Computed values

Al₃B₅As₈ in Pm, external pressure of 6 GPa
functional: r²SCAN+rVV10
electronic density of states near the Fermi level (within about 0.4 eV): 0.166 states/eV per atom

Co₇PtGe₇Si in Cm, (010) in-plane biaxial strain of -2%
functional: DFT-PBEsol
remark: doubtful
electronic density of states near the Fermi level (within about 0.4 eV): 0.600 states/eV per atom

NbIr₂RuO₈ in Cmm2
functional: PBE+U
electronic density of states near the Fermi level (within about 0.4 eV): 0.439 states/eV per atom
degree of spin polarisation around E_F: -3.42 %
highest spin moment of any atom: 0.429 Bohr magnetons

yavapaiite-type MoBaP₂O₈, (001) in-plane biaxial strain of +2%
functional: DFT (LDA)
remark: doubtful
electronic density of states near the Fermi level (within about 0.4 eV): 0.247 states/eV per atom
degree of spin polarisation around E_F: 89.22 %

CuVPCl in Fmm2
functional: DFT (LDA)
remark: not the ground state
electronic density of states near the Fermi level (within about 0.4 eV): 0.814 states/eV per atom
highest spin moment of any atom: 1.726 Bohr magnetons

Ir2Ni6GeSi7 in Pm, -0.5% biaxial strain in the (001) plane
functional: DFT-PBEsol
electronic density of states near the Fermi level (within about 0.4 eV): 0.268 states/eV per atom
energy difference ΔE with respect to the unstrained lattice: 0.584 meV per atom
mean in-plane stress σ_∥ (positive = tensile): -1.502 GPa

GaNi₄CuSe₈ in F4̄3m
functional: DFT (LDA)
electronic density of states near the Fermi level (within about 0.4 eV): 0.583 states/eV per atom

ordered WSe₀.₂₅Te₁.₇₅ in Pm, (001) in-plane biaxial strain of +3%
functional: PBE+D3(BJ)
electronic density of states near the Fermi level (within about 0.4 eV): 0.329 states/eV per atom
energy difference ΔE with respect to the unstrained lattice: 21.89 meV per atom
mean in-plane stress σ_∥ (positive = tensile): 4.682 GPa

Ni₃Co₂Si₁₀ in Immm, sheared by +0.75% between the [100] and [001] axes
functional: MS2
electronic density of states near the Fermi level (within about 0.4 eV): 0.166 states/eV per atom

NbTa₂PS₁₀ in Pmm2
functional: DFT (LDA)
remark: doubtful: the cell's symmetry or starting geometry may have kept it from a lower structure
electronic density of states near the Fermi level (within about 0.4 eV): 0.427 states/eV per atom

MoCo₆Si₆ in P6/mmm
functional: DFT-PBE
electronic density of states near the Fermi level (within about 0.4 eV): 0.665 states/eV per atom

Cr₄MgS₈ in R3m, +3% [112̄0] uniaxial strain
functional: DFT-PBE
remark: doubtful: the average over energy may be far from the value at the Fermi level itself, and can even change the other way
electronic density of states near the Fermi level (within about 0.4 eV): 0.399 states/eV per atom

Al₄Co₂RhRu in Pmm2
functional: WC
electronic density of states near the Fermi level (within about 0.4 eV): 0.398 states/eV per atom

TaVC₂ in P6̄, external pressure of 10 GPa
functional: DFT-PBEsol
remark: doubtful: the average over energy may be far from the value at the Fermi level itself, and can even change the other way
electronic density of states near the Fermi level (within about 0.4 eV): 0.460 states/eV per atom

NiIrCo₂As₂ in P6̄2m, (0001) in-plane biaxial strain of -1%
functional: DFT-PBE
remark: doubtful
electronic density of states near the Fermi level (within about 0.4 eV): 0.895 states/eV per atom
degree of spin polarisation around E_F: -47.90 %

elemental phosphorus in Cmce
functional: PBE+D3
electronic density of states near the Fermi level (within about 0.4 eV): 0.044 states/eV per atom

Nb₃Ta₂ZrN₆ in Cm, uniaxial strain ∥ [001]: +1.5%, transverse dimensions constant
functional: DFT-PBEsol
electronic density of states near the Fermi level (within about 0.4 eV): 0.280 states/eV per atom
energy difference ΔE with respect to the unstrained lattice: 4.326 meV per atom
uniaxial stress σ (positive in tension): 8.434 GPa

MoZr₃Hf₂N₆ in Cm, (100) in-plane biaxial strain of -1.5%
functional: DFT-PBEsol
electronic density of states near the Fermi level (within about 0.4 eV): 0.354 states/eV per atom

CuInO in C2/c, external pressure of 2.5 GPa
functional: DFT-PBEsol
remark: doubtful: the average over energy may be far from the value at the Fermi level itself, and can even change the other way
electronic density of states near the Fermi level (within about 0.4 eV): 0.213 states/eV per atom

Ir₆NbGe₆ in P6/mmm
functional: DFT-PBEsol
electronic density of states near the Fermi level (within about 0.4 eV): 0.419 states/eV per atom

hexagonal Laves phase Fe₂Nb
functional: DFT (LDA)
remark: doubtful
electronic density of states near the Fermi level (within about 0.4 eV): 1.342 states/eV per atom
degree of spin polarisation around E_F: 0.58 %
highest spin moment of any atom: 0.639 Bohr magnetons

ordered W₀.₇₅Mo₀.₂₅S₀.₅Te₁.₅ in Pm, external pressure of 1 GPa
functional: PBE+D3(BJ)
electronic density of states near the Fermi level (within about 0.4 eV): 0.314 states/eV per atom

Pt2Ge in Pnma
functional: DFT (LDA)
electronic density of states near the Fermi level (within about 0.4 eV): 0.250 states/eV per atom

HfWTi2O8 in C222
functional: revPBE
electronic density of states near the Fermi level (within about 0.4 eV): 0.450 states/eV per atom
degree of spin polarisation around E_F: 66.30 %
highest spin moment of any atom: 0.654 Bohr magnetons

ZnFeSSe in Cm, (001) in-plane biaxial strain of +2.4%
functional: vdW-DF-cx
remark: doubtful
electronic density of states near the Fermi level (within about 0.4 eV): 0.720 states/eV per atom

ordered Ta₁.₅Nb₀.₅S₅ in P4mm
functional: DFT-PBE
electronic density of states near the Fermi level (within about 0.4 eV): 0.442 states/eV per atom

ordered ZrS₀.₂₅Se₁.₅Te₀.₂₅ in P3m1, (0001) in-plane biaxial strain of -1%
functional: PBE+D3(BJ)
electronic density of states near the Fermi level (within about 0.4 eV): 0.193 states/eV per atom
energy difference ΔE with respect to the unstrained lattice: 1.934 meV per atom
mean in-plane stress σ_∥ (positive = tensile): -1.295 GPa

Ni₄CoSi₁₀ in C2/m, uniaxial strain ∥ [010]: +3%, transverse dimensions constant
functional: DFT (LDA)
electronic density of states near the Fermi level (within about 0.4 eV): 0.256 states/eV per atom

AlB₅P₆ in Amm2, external pressure of 4 GPa
functional: GFN1-xTB (tight binding)
electronic density of states near the Fermi level (within about 0.4 eV): 0.102 states/eV per atom

Sn₈Cu₅Au₃ in Pm
functional: DFT-PBEsol
electronic density of states near the Fermi level (within about 0.4 eV): 0.324 states/eV per atom

Co₆TiGe₄Si₂ in P6̄m2
functional: AM05
electronic density of states near the Fermi level (within about 0.4 eV): 0.756 states/eV per atom

Ni₇PdGe₄Si₄ in Pm, biaxially strained by +2.25% in the (001) plane, cell otherwise fixed
functional: rVV10
electronic density of states near the Fermi level (within about 0.4 eV): 0.348 states/eV per atom